Computed values

Crystal, Symmetry, System, Method, Mean initial-state EB(S 2p3/2) [eV], Range of initial-state S 2p3/2 binding energies across sites [eV]
NiMnFeS₄, Imma, element: S, "r2SCAN, initial state alone", 161.18, 0.12